Calculated properties

HSE06 run on SrTa4O11 [P6322], Hf substituting for Ta (site 2 of 2), 1 in 8 (remark: doubtful) finished: ΔE_sub = 1.22 eV
r2SCAN run on CaNiGa6 [P4/mmm], In substituting for Ga (9-fold site), 1 in 24 finished: near-Fermi-level density of states (DOS, window half-width ≈ 0.4 eV) = 0.262 states/eV per atom
HSE06 run on Y2TaNbSi2 [P-4m2], neutral Ta interstitial, 24-atom cell finished: near-Fermi-level density of states (DOS, window half-width ≈ 0.4 eV) = 0.499 states/eV per atom
SevenNet-0 (machine-learned potential) run on Zn3MgS2Se2 [Pm] finished: bulk modulus = 58 GPa
PBEsol run on In3Ni2 [P-3m1], Ni-site Sb, 1 out of 12 (remark: doubtful) finished: ΔE_sub = 2.33 eV
MS-B86bl run on Hf2Ge(101) [I4/mcm], t_film = 10.2 Å (remark: doubtful: it includes the strain energy of another functional's geometry) finished: γ_surf = 2.07 J m⁻²
r2SCAN run on NiPtRh2 [P4/mmm], Pt-site Fe, 1 out of 8 (remark: doubtful) finished: ΔE_sub = -0.09 eV
r2SCAN run on Ir4SnP11 [P1], middle pair finished: closest separation of the Sn atom pair = 3.191 Å
HSE06+D3(BJ) run on GaS [R-3m], Ga-site Ge, 1 out of 14 (remark: doubtful: it includes the strain energy of another functional's geometry) finished: ΔE_sub = 2.39 eV
HSE06 run on SbTeSe [C2/m] (remark: doubtful) finished: hole conductivity effective mass (directional harmonic mean) = 0.350 mₑ
r2SCAN+D3(BJ) run on In7TiAs5Sb3 [Cm], middle dopant pair finished: M_tot per cell = 1.926 μB, highest spin moment of any atom = 0.885 μB
LDA run on Cu5Ag(010) [Cmmm], t_film = 16.4 Å finished: computed electronic band gap = 0.00 eV